| crystal | space group | theory | net magnetic moment μ [μB/atom] |
|---|---|---|---|
| tetragonal Co2Zn | I4/mmm | r²SCAN | 1.1 |
| tetragonal Cu3PO4 | I-42m | r²SCAN | 0.0 |
| triclinic NaBe7Ge7PN16 | P1 | r2SCANh | 0.0 |
| orthorhombic Rb3InSb2 | Ibam | r²SCAN | 0.0 |
| orthorhombic Hg4Cd5Se4S5 | C222 | r2SCAN+rVV10 | 0.0 |
| Heusler Ru2TaAl | Fm-3m | r2SCANh | 0.0 |
| monoclinic CsK(SH)(SeH) | P2_1 | r2SCAN+rVV10 | 0.0 |
| KMg3SbTe2 | P63/mmc | r²SCAN | 0.0 |
| Rb3BaSrTaO6 | C2 | r²SCAN | 0.0 |
| rhombohedral La4HfN5 | R-3m | r²SCAN | 0.0 |
| Cu4ScO5 | I4/m | r2SCAN+rVV10 | 0.3 |
| Hf2OsCd | P4/nmm | r²SCAN | 0.0 |